| formula | space group | case | functional | remark | electron affinity [eV] |
|---|---|---|---|---|---|
| tetragonal In$_{2}$Ga$_{2}$AlSb$_{5}$(1 0 0) | I-4m2 | 6.7 Å film | HSE12s | - | 4.53 |
| trigonal GaBAs$_{2}$(11-20) | P3m1 | 7.3 Å film | PBEsol+D3(BJ) | - | 4.06 |
| orthorhombic ordered ZnSe$_{0.4}$Te$_{0.6}$(1 0 0) | Imm2 | 8.3 Å film | rMS-RPBEl | - | 3.30 |
| monoclinic Ba$_{2}$MnB$_{2}$O$_{6}$(0 1 0) | C2/m | 8.0 Å film | r2SCAN+rVV10 | not the ground state | 1.96 |
| monoclinic HfZrS$_{3}$Se | C2/m | 2D slab, 2 layers | r2SCAN+rVV10 | - | 5.23 |
| tetragonal MgHg$_{4}$STe$_{4}$(1 0 0) | I-4m2 | 4.5 Å film | r2SCAN+D3(BJ)-ATM | - | 4.31 |
| orthorhombic GaAlAsSb(0 1 0) | Pmm2 | 10.5 Å film | r2SCAN+D3(BJ)-ATM | - | 4.20 |
| rhombohedral ZnGaAsS(11-20) | R3m | 5.9 Å film | SG4 | - | 4.22 |
| cubic CsInBr$_{3}$(1 1 0) | Fm-3m | 16.1 Å film | r²SCAN | - | 4.27 |
| AlB2P2As | C2 | (100) surface, 15.4 Å film | r²SCAN | - | 4.29 |
| MgBe2S3 | Cc | (010) surface, 5.5 Å film | PBEsol+D3(BJ) | - | 3.07 |
| MgZnO2 | I41/amd | (001) surface, 4.3 Å film | r²SCAN | - | 2.88 |
| Pb3SnSe4 | C2/m | (010) surface, 10.7 Å film | TASK | - | 3.53 |
| trigonal BaSrZn$_{2}$Sn$_{2}$(11-20) | P-3m1 | 4.6 Å film | optPBE-vdW | - | 3.02 |
| tetragonal ordered MgSe$_{0.5}$Te$_{0.5}$(1 1 0) | I-42d | 17.5 Å film | r2SCAN+D4 | - | 3.06 |
| YAgSnTe3 | P21/m | (110) surface, 7.6 Å film | vdW-DF2 | - | 4.23 |